Compound, Space group, Theory, Result
Cs2LiBi, Cmcm, r²SCAN shifted to the HSE06 gap with spin–orbit coupling, refractive index extrapolated to infinite wavelength 2.69; clamped-ion dielectric permittivity ε(∞) 7.23; RI at 589 nm 3.30; zero-frequency electronic birefringence Δn(0) 0.128; optical birefringence at 589 nm 0.681; optical absorption edge at 1 μm⁻¹ (direct transitions only) 1.11 eV
C6H8N2O2S, P-1, r²SCAN+rVV10 shifted to the HSE06 gap, refractive index extrapolated to infinite wavelength 1.77; clamped-ion dielectric permittivity ε(∞) 3.12; RI at 589 nm 1.81; zero-frequency electronic birefringence Δn(0) 0.398; optical birefringence at 589 nm 0.461; Abbe number Vd 22
CsZnUSe3, Cmcm, r²SCAN+rVV10 shifted to the HSE06 gap, refractive index extrapolated to infinite wavelength 2.44; clamped-ion dielectric permittivity ε(∞) 5.93; RI at 589 nm 2.42; zero-frequency electronic birefringence Δn(0) 0.527; optical birefringence at 589 nm 0.535; optical absorption edge at 1 μm⁻¹ (direct transitions only) 1.37 eV
HgPdSe2, C2/m, r²SCAN+rVV10 shifted to the HSE06 gap, refractive index extrapolated to infinite wavelength 3.40; clamped-ion dielectric permittivity ε(∞) 11.5; RI at 589 nm 4.67; zero-frequency electronic birefringence Δn(0) 0.406; optical birefringence at 589 nm 1.132; optical absorption edge at 1 μm⁻¹ (direct transitions only) 1.95 eV
LaAu3F12, R-3c, r²SCAN shifted to the HSE06 gap, refractive index extrapolated to infinite wavelength 1.63; clamped-ion dielectric permittivity ε(∞) 2.67; RI at 589 nm 1.66; zero-frequency electronic birefringence Δn(0) 0.146; optical birefringence at 589 nm 0.158; Abbe number Vd 41
NaPbBrF2, P4mm, r²SCAN shifted to the HSE06 gap with spin–orbit coupling, refractive index extrapolated to infinite wavelength 1.81; clamped-ion dielectric permittivity ε(∞) 3.29; RI at 589 nm 1.87; zero-frequency electronic birefringence Δn(0) 0.116; optical birefringence at 589 nm 0.139; Abbe number Vd 20
Ca3Al2TiSi3O13F2, P-1, r²SCAN shifted to the HSE06 gap, refractive index extrapolated to infinite wavelength 1.74; clamped-ion dielectric permittivity ε(∞) 3.04; RI at 589 nm 1.77; zero-frequency electronic birefringence Δn(0) 0.055; optical birefringence at 589 nm 0.064; Abbe number Vd 42
Li2CdCrCl6, P1, r²SCAN+U shifted to the HSE06 gap, refractive index extrapolated to infinite wavelength 1.77; clamped-ion dielectric permittivity ε(∞) 3.14; RI at 589 nm 1.80; zero-frequency electronic birefringence Δn(0) 0.033; optical birefringence at 589 nm 0.038; Abbe number Vd 36
CaMo2O4, Cmcm, r²SCAN+U shifted to the HSE06 gap, refractive index extrapolated to infinite wavelength 2.29; clamped-ion dielectric permittivity ε(∞) 5.24; RI at 589 nm 2.39; zero-frequency electronic birefringence Δn(0) 0.064; optical birefringence at 589 nm 0.081; Abbe number Vd 16
BaLaFeO4, Pnma, r²SCAN+U shifted to the HSE06 gap, refractive index extrapolated to infinite wavelength 2.08; clamped-ion dielectric permittivity ε(∞) 4.33; RI at 589 nm 2.14; zero-frequency electronic birefringence Δn(0) 0.026; optical birefringence at 589 nm 0.034; Abbe number Vd 23
BiCmI6, C2, r²SCAN+rVV10 shifted to the HSE06 gap, refractive index extrapolated to infinite wavelength 2.28; clamped-ion dielectric permittivity ε(∞) 5.20; RI at 589 nm 2.42; zero-frequency electronic birefringence Δn(0) 0.035; optical birefringence at 589 nm 0.045; Abbe number Vd 12
CuFeAlO4, C2221, r²SCAN+U shifted to the HSE06 gap, refractive index extrapolated to infinite wavelength 2.02; clamped-ion dielectric permittivity ε(∞) 4.07; RI at 589 nm 2.09; zero-frequency electronic birefringence Δn(0) 0.152; optical birefringence at 589 nm 0.180; Abbe number Vd 17
Mg30NiMnO32, P4/mmm, r²SCAN+U shifted to the HSE06 gap, refractive index extrapolated to infinite wavelength 1.71; clamped-ion dielectric permittivity ε(∞) 2.91; RI at 589 nm 1.72; zero-frequency electronic birefringence Δn(0) 0.019; optical birefringence at 589 nm 0.026; Abbe number Vd 56
PbDyCuSe3, Pnma, r²SCAN shifted to the HSE06 gap, refractive index extrapolated to infinite wavelength 3.06; clamped-ion dielectric permittivity ε(∞) 9.33; RI at 589 nm 3.53; zero-frequency electronic birefringence Δn(0) 0.106; optical birefringence at 589 nm 0.227; optical absorption edge at 1 μm⁻¹ (direct transitions only) 2.20 eV
Tl2ErYSe4, P2/m, r²SCAN+rVV10 shifted to the HSE06 gap, refractive index extrapolated to infinite wavelength 2.72; clamped-ion dielectric permittivity ε(∞) 7.37; RI at 589 nm 2.95; zero-frequency electronic birefringence Δn(0) 0.107; optical birefringence at 589 nm 0.138; optical absorption edge at 1 μm⁻¹ (direct transitions only) 2.98 eV
BaIn2Br6, R3, r²SCAN+rVV10 shifted to the HSE06 gap, refractive index extrapolated to infinite wavelength 2.06; clamped-ion dielectric permittivity ε(∞) 4.23; RI at 589 nm 2.13; zero-frequency electronic birefringence Δn(0) 0.013; optical birefringence at 589 nm 0.010; Abbe number Vd 18
BaMnCl4, I41/amd, r²SCAN+U+rVV10 shifted to the HSE06 gap, refractive index extrapolated to infinite wavelength 1.65; clamped-ion dielectric permittivity ε(∞) 2.71; RI at 589 nm 1.67; zero-frequency electronic birefringence Δn(0) 0.033; optical birefringence at 589 nm 0.035; Abbe number Vd 42
Fr2RbInF6, Fm-3m, r²SCAN shifted to the HSE06 gap, refractive index extrapolated to infinite wavelength 1.52; clamped-ion dielectric permittivity ε(∞) 2.30; RI at 589 nm 1.52; Abbe number Vd 83; optical absorption edge at 1 μm⁻¹ (direct transitions only) 7.77 eV; theoretical blueshift of the absorption onset from the bandgap 0.47 eV
SrIn2As2, P2/m, r²SCAN+rVV10 shifted to the HSE06 gap, refractive index extrapolated to infinite wavelength 3.37; clamped-ion dielectric permittivity ε(∞) 11.4; RI at 589 nm 4.16; zero-frequency electronic birefringence Δn(0) 0.133; optical birefringence at 589 nm 0.270; optical absorption edge at 1 μm⁻¹ (direct transitions only) 1.16 eV
ScSeBr, Pmmn, r²SCAN+rVV10 shifted to the HSE06 gap, refractive index extrapolated to infinite wavelength 2.41; clamped-ion dielectric permittivity ε(∞) 5.81; RI at 589 nm 2.62; zero-frequency electronic birefringence Δn(0) 0.255; optical birefringence at 589 nm 0.404; optical absorption edge at 1 μm⁻¹ (direct transitions only) 2.81 eV
PdGa2Br4Cl4, C2/m, r²SCAN+rVV10 shifted to the HSE06 gap, refractive index extrapolated to infinite wavelength 1.91; clamped-ion dielectric permittivity ε(∞) 3.65; RI at 589 nm 1.98; zero-frequency electronic birefringence Δn(0) 0.253; optical birefringence at 589 nm 0.311; Abbe number Vd 17
Sr2CaAs2, Ibam, r²SCAN+rVV10 shifted to the HSE06 gap, refractive index extrapolated to infinite wavelength 2.66; clamped-ion dielectric permittivity ε(∞) 7.06; RI at 589 nm 3.27; zero-frequency electronic birefringence Δn(0) 0.123; optical birefringence at 589 nm 0.210; optical absorption edge at 1 μm⁻¹ (direct transitions only) 1.97 eV
KAgSO4, P63, r²SCAN shifted to the HSE06 gap, refractive index extrapolated to infinite wavelength 1.60; clamped-ion dielectric permittivity ε(∞) 2.56; RI at 589 nm 1.61; zero-frequency electronic birefringence Δn(0) 0.011; optical birefringence at 589 nm 0.012; Abbe number Vd 60
NaLiPbSe2, C2/m, r²SCAN+rVV10 shifted to the HSE06 gap, refractive index extrapolated to infinite wavelength 2.58; clamped-ion dielectric permittivity ε(∞) 6.64; RI at 589 nm 2.90; zero-frequency electronic birefringence Δn(0) 0.161; optical birefringence at 589 nm 0.248; optical absorption edge at 1 μm⁻¹ (direct transitions only) 2.32 eV
LiMn2Cr3O8, R3m, r²SCAN+U shifted to the HSE06 gap, refractive index extrapolated to infinite wavelength 2.18; clamped-ion dielectric permittivity ε(∞) 4.73; RI at 589 nm 2.29; zero-frequency electronic birefringence Δn(0) 0.073; optical birefringence at 589 nm 0.101; optical absorption edge at 1 μm⁻¹ (direct transitions only) 2.66 eV
ordered Ba0.75Sr0.25Po, Cmmm, r²SCAN shifted to the HSE06 gap with spin–orbit coupling, refractive index extrapolated to infinite wavelength 2.55; clamped-ion dielectric permittivity ε(∞) 6.50; RI at 589 nm 3.11; zero-frequency electronic birefringence Δn(0) 0.002; optical birefringence at 589 nm 0.018; optical absorption edge at 1 μm⁻¹ (direct transitions only) 1.89 eV
K3YNp2Te6, C2/m, r²SCAN+rVV10 shifted to the HSE06 gap, refractive index extrapolated to infinite wavelength 2.51; clamped-ion dielectric permittivity ε(∞) 6.32; RI at 589 nm 3.10; zero-frequency electronic birefringence Δn(0) 0.303; optical birefringence at 589 nm 1.012; optical absorption edge at 1 μm⁻¹ (direct transitions only) 1.96 eV
Bi2OS2, Ibam, r²SCAN+rVV10 shifted to the HSE06 gap, refractive index extrapolated to infinite wavelength 3.32; clamped-ion dielectric permittivity ε(∞) 11.1; RI at 589 nm 3.99; zero-frequency electronic birefringence Δn(0) 0.670; optical birefringence at 589 nm 1.203; optical absorption edge at 1 μm⁻¹ (direct transitions only) 2.32 eV
NaTaOCl4, C2, r²SCAN+rVV10 shifted to the HSE06 gap, refractive index extrapolated to infinite wavelength 1.95; clamped-ion dielectric permittivity ε(∞) 3.79; RI at 589 nm 2.02; zero-frequency electronic birefringence Δn(0) 0.056; optical birefringence at 589 nm 0.065; Abbe number Vd 18
K2HgNp3O12, C2/m, r²SCAN shifted to the HSE06 gap, refractive index extrapolated to infinite wavelength 2.04; clamped-ion dielectric permittivity ε(∞) 4.16; RI at 589 nm 2.13; zero-frequency electronic birefringence Δn(0) 0.105; optical birefringence at 589 nm 0.158; optical absorption edge at 1 μm⁻¹ (direct transitions only) 3.46 eV
RbLuNiO3, Cmcm, r²SCAN+U shifted to the HSE06 gap, refractive index extrapolated to infinite wavelength 1.84; clamped-ion dielectric permittivity ε(∞) 3.39; RI at 589 nm 1.88; zero-frequency electronic birefringence Δn(0) 0.124; optical birefringence at 589 nm 0.147; Abbe number Vd 26
KF3, P212121, r²SCAN shifted to the HSE06 gap, refractive index extrapolated to infinite wavelength 1.75; clamped-ion dielectric permittivity ε(∞) 3.05; RI at 589 nm 1.83; zero-frequency electronic birefringence Δn(0) 0.557; optical birefringence at 589 nm 0.660; Abbe number Vd 11